DFT results

AuAl (P21/m) by r²SCAN + Boltzmann transport (remark: this method missed its lab check) => phonon-limited resistivity at 295 K (xx, along a) 18.1 μΩ cm, phonon-limited resistivity at 295 K (yy, along b) 14.7 μΩ cm, phonon-limited resistivity at 295 K (zz) 8.06 μΩ cm, phonon-limited resistivity at 295 K (xz) 0.812 μΩ cm, phonon-limited resistivity at 295 K (averaged over directions) 12.1 μΩ cm